compound; symmetry; method; effective mass of holes in the a–b plane [m_0]; hole effective mass along the c axis [m_0]
Ba8As3PCl4; R-3m; r2SCAN+rVV10; 2.6; 9.7